{"compound": "monoclinic Ca2VO3(AsO4)", "space_group": "Cm, monoclinic", "method": "r2SCAN shifted to the HSE06 gap", "principal refractive index at 589 nm (20° from a)": 1.79, "RI at 589 nm (along b)": 1.85, "RI at 589 nm (32° from the c axis)": 1.85}
{"compound": "C11H16Cl2N2O2Zn", "space_group": "P-1", "method": "r2SCAN+rVV10 shifted to the HSE06 gap", "RI at 589 nm (41° from the c axis)": 1.62, "principal refractive index at 589 nm (47° from a)": 1.84, "principal refractive index at 589 nm (50° from a)": 1.98}